DFT results

crystal	system	theory	remark	core-level N 1s binding-energy shift (relative to N bonded to 2 C and Ta in gaseous Ta(NMe2)5, the mean over its unlike such atoms) [eV]	initial-state part of the N 1s shift (relative to N bonded to 2 C and Ta in gaseous Ta(NMe2)5, the mean over its unlike such atoms) [eV]	final-state (screening) part of the N 1s shift (relative to N bonded to 2 C and Ta in gaseous Ta(NMe2)5, the mean over its unlike such atoms) [eV]
α-cristobalite SiO2(101) with 4.9 single silanols per nm²	N atom (in C8H24N4Ta; bonded to 2 C and Ta; accepting an H bond from O; one of 4 alike) of the adsorbed product of the step O-H* + Ta(NMe2)5 → O-Ta(NMe2)4* + HNMe2, coverage 0.61 per nm²	r2SCAN ΔSCF on r2SCAN+rVV10 geometries	not checked against measurements; the product may have lower forms	0.69	1.20	-0.51